Computed values

Ca3SeC3 [P-6m2, no. 187] by B3LYP -> bulk modulus 59 GPa
Cd2Zn2S3Se [Pmm2, no. 25] by PET-MAD-S 1.6 (machine-learned potential) -> bulk modulus 64 GPa
KLuO2 [P63/mmc, no. 194] by SevenNet-0 (machine-learned potential) -> bulk modulus 90 GPa
Sc2TiTe4 [Cmmm, no. 65] by PBEsol -> bulk modulus 52 GPa
Li2Tl2SSe3 [C2, no. 5] by MACE-MPA-0+D3(BJ) (machine-learned potential) -> bulk modulus 34 GPa
Ta2NbN3 [P-62c, no. 190] by HSE06 -> bulk modulus 329 GPa
Mg7ZnSn4 [P-43m] by LDA -> bulk modulus 51 GPa
KSc2FeO6 [R-3, no. 148] by PBEsol -> bulk modulus 105 GPa